First-principles data

| crystal | space group | system | method | Bader charge of Mn (in the lowest state) [e] | magnetic moment of Mn (in the lowest state) [μB] | relaxation volume (in the lowest state) [Å³] | shortest Mn-Ir distance (in the lowest state) [Å] | shortest Mn-Al distance (in the lowest state) [Å] |
|---|---|---|---|---|---|---|---|---|
| IrAl | Pm-3m | vacancy-mediated Mn diffusion, Al-site substitutional–vacancy pair, vacancy also on the Al site | DFT-r2SCAN | 0.96 | 3.82 | -5.9 | 2.61 | 2.95 |